Computed values

Calculations on the gas-phase protolysis MoO2Br2 + (CH3)2NNH2 → MoO2(CH3N(CH3)NH)Br + HBr with ωB97M-V//ωB97X-D3(BJ) (remark: this method missed its lab check on transition metals' reaction enthalpies) yield an enthalpy change of the reaction at 298 K of -4.9 kJ mol⁻¹, a reaction free energy ΔG at 100 °C and 1 bar of 7.3 kJ mol⁻¹, a reaction free energy ΔG at 200 °C and 1 bar of 10.6 kJ mol⁻¹, a reaction free energy ΔG at 300 °C and 1 bar of 13.6 kJ mol⁻¹ and a reaction free energy ΔG at 400 °C and 1 bar of 16.6 kJ mol⁻¹.
With r2SCAN, we obtain for the Σ11 (441)/(-2-25)[1-10] asymmetric tilt grain boundary in bcc W a closest W-W approach of 2.45 angstrom.
With r2SCAN, we obtain for an O atom (neighbours Zn at 1.83 Å (which has 3 O), Zn at 1.92 Å (4 O), In at 2.10 Å (4 O); 3.96 Å from the defect) at an O vacancy holding one H (charge -1; as H on metal; the missing O was bonded to 3 In and 1 Zn; nearest metals Zn at 1.9 Å, In at 2.2 Å, In at 2.6 Å, In at 3.1 Å and Zn at 3.7 Å) in amorphous In-Ga-Zn oxide (In:Ga:Zn = 1:1:2) (remark: such values missed their lab check; a learned potential made the glass; metals trap two of the electrons, and in HSE06 such forms are almost never as stable as charge +1; includes a lasting rearrangement of the glass) a ¹⁷O QCC (C_Q) of 4.14 MHz and an asymmetry parameter of the nuclear quadrupole interaction of 0.23.
With HSE06-D3(BJ)//r2SCAN+rVV10, we obtain for the reaction O-H* + MoO2Cl2 → O-MoO2Cl* + HCl at a full inhibitor layer of aniline (bound by aniline + OH* → C6H6N* + H2O; 3.4 per nm²), less one molecule per cell, on amorphous SiO2 surface with an OH density of 4.1 nm⁻² (1.45 nm² cell) (remark: not checked against measurements; one patch of a glass that a learned potential made; the slab has a lower form) a ΔETS (vs. separated reactants) of 0.19 eV, a reaction barrier from the adsorbed state of 0.99 eV, an adsorbed-product state energy with respect to the isolated reactants of -0.27 eV and a reaction energy from the separated reactants to the separated products of 0.00 eV.
With rev-vdW-DF2//r2SCAN+rVV10, we obtain for the reaction [C2H5O]* + MoO2Cl2 → Cl* + [C2H5O]MoO2Cl at a full inhibitor layer of ethanol (bound by EtOH + OH* → C2H5O* + H2O; 5.4 per nm²) on amorphous Al2O3 with 7.2 OH per nm² (1.11 nm² cell) (remark: not checked against measurements; one patch of a glass that a learned potential made; the separated products may be too high; the slab has a lower form) a reaction energy from the separated reactants to the separated products of -0.07 eV.
With HSE06, we obtain for wurtzite-type GaN with magnesium substituted on 4.17% and niobium on 2.08% of the cation sites (stress-free, one quasi-random Ga45Mg2NbN48 cell, single domain) (remark: not checked against measurements) a piezoelectric tensor element e33 of 0.83 C/m2, a piezoelectric tensor element e31 of -0.41 C/m2, a piezoelectric tensor element e15 of -0.28 C/m2 and an effective piezoelectric stress coefficient e31,f of a clamped film of -0.63 C/m2.
With RPBE on r2SCAN geometries, we obtain for Ru dissolved in hexagonal Ti5Si3 (P63/mcm, no. 193) (rich limits set by the pure elements or spontaneous vacancies, ignoring other compounds) (remark: the same calculation in r2SCAN missed its lab check) a Q (V_Ti mechanism, equilibrium, Ti-rich, from the most stable site) of 5.65 eV and an activation energy for Ti-vacancy-mediated diffusion at equilibrium under Si-rich conditions, referenced to the most stable site of 4.14 eV.
Calculations on the aqueous cleavage of the Ge-Ge bond of Ge(GeH3)(OH)2-GeH3 (a cluster model of germanium) by acid hydrolysis with H3O⁺ (3 further explicit waters, etchant at 1 mol/L, direct path with no adduct) with r2SCAN-D4/SMD//B3LYP-D4 (remark: this method missed its lab check; the change with temperature is unreliable; probably too high, as the hydronium must stay beside the bond; ωB97M-V's barriers for Ge and SiGe are far above those from measured etch rates) yield a log10 of the reaction rate per bond in 1/s from the Eyring equation at 80 °C with 1 M etchant of -13.5 and a log10 of the reaction rate per bond in 1/s from the Eyring equation at 160 °C with 1 M etchant of -10.6.
With DD-r2SCAN, we obtain for the Si_Al–C_N complex in w-AlN (in its lowest form at each charge) (remark: the pair may not be bound; not checked against measurements) a charge-state transition level (+1/+2) referenced to the VBM of 0.50 eV, a pressure coefficient of ε(+2/+1) − EV of -11 meV/GPa and a pressure coefficient of the (+2/+1) transition level relative to the conduction band, as depth below the CBM of 55 meV/GPa.
Calculations on Ag_Sn in rutile SnO2 (in its lowest form at each charge) with DD-r2SCAN (remark: not checked against measurements) yield a lowest eigenvalue of the elastic dipole tensor in charge state +1, with the Fermi level at the VBM (positive for lattice expansion) of -8.2 eV, an intermediate principal value of the elastic dipole tensor (positive = expansive) for charge state +1, Fermi level at the VBM of -4.0 eV and a largest elastic dipole eigenvalue at charge +1, Fermi energy at the valence-band maximum (positive if the lattice expands) of -2.8 eV.
Calculations on the MoO2 adsorbate on the Si termination of hexagonal MoSi2(10-11) with rev-vdW-DF2 yield a shortest Mo(adsorbate)–Mo(surface) bond length of 2.37 angstrom, a shortest interfacial Mo–Si bond, adsorbate Mo to surface Si of 2.50 angstrom, a shortest interfacial O–Si bond, adsorbate O to surface Si of 1.66 angstrom, a shortest interfacial O–Mo bond, adsorbate O to surface Mo of 2.18 angstrom and a longest Mo–O bond in the adsorbed species of 2.08 angstrom.
Calculations on P_O in wurtzite BeO with HSE06 yield a minimum P–O interatomic distance in charge state +5 of 1.61 angstrom, a P displacement from the ideal lattice site, charge state +5 of 1.36 angstrom, a minimum P–O interatomic distance in charge state +2 of 1.75 angstrom, a P displacement from the ideal lattice site, charge state +2 of 0.41 angstrom, a minimum P–O interatomic distance in charge state +1 of 1.89 angstrom and a P displacement from the ideal lattice site, charge state +1 of 0.30 angstrom.
Calculations on a Zn atom (neighbours O at 1.89 and 1.99 Å; H at 1.57 Å; nearest metal Zn at 2.94 Å; 1.57 Å from the defect) at an O vacancy holding one H (charge +1; as H on metal; the missing O was bonded to 1 Ga and 2 Zn; nearest metals Zn at 1.8 Å, Zn at 2.6 Å, Ga at 3.5 Å, Zn at 3.6 Å and Zn at 3.6 Å) in InGaZnO4 in the amorphous phase with LAK on r2SCAN geometries (remark: such values missed their lab check; a learned potential made the glass; includes a lasting rearrangement of the glass) yield a C_Q(⁶⁷Zn) of 54.3 MHz and an asymmetry parameter of the nuclear quadrupole interaction of 0.50.
With PBEsol on r2SCAN+rVV10 geometries, we obtain for TiO2 (anatase, 16 f.u.) with 2 of the Ti sites occupied by Lu and 1 of the O sites vacant (lowest arrangement found, stress-free, space group P1, the ideal anatase cell's axes a ≤ b) (remark: this method missed its lab check) a high-frequency dielectric constant along a of 6.20, a b-axis optical permittivity of 5.93 and a cc component of the high-frequency dielectric tensor ε∞ of 5.63.
Calculations on tellurium on a phosphorus site at an antiphase domain boundary lying on (110) in cubic GaP (F-43m, no. 216) (after sliding sideways from the ideal structure, charge +1, relative to its site in the bulk) with r2SCAN (VASP) (remark: not checked against measurements; the reference site may not be converged) yield a site energy ΔE with a coordination shell of 1 P and 3 Ga, 1.0 Å from the central plane of the planar defect of 0.282 eV, a relative energy of the site adjacent to 4 gallium atoms at a distance of 2.9 Å from the middle of the fault of 0.061 eV, a relative energy of the site adjacent to 4 gallium atoms at a distance of 4.8 Å from the middle of the fault of -0.012 eV and a relative energy of the site adjacent to 4 gallium atoms at a distance of 6.8 Å from the middle of the fault of 0.060 eV.
With DD-PBE0 on HSE06 geometries, we obtain for the O_i–H_i complex in monoclinic HfO2 (P21/c, no. 14) (charge 0, spin 1/2, about C1 symmetry, nucleus: O with 1 O at 2.02 Å, 3 Hf at 2.18 to 2.19 Å and 1 H at 2.28 Å, with the most spin) (remark: this charge is never the stable one) a ¹⁷O Fermi contact term of -44.4 MHz, a uniaxial hyperfine constant b of the oxygen-17 nucleus (A∥ = a + 2b) of -110 MHz, an oxygen-17 quadrupole coupling constant (QCC) of -9.98 MHz and an atomic spin population (Voronoi partitioning) of 0.669 electrons.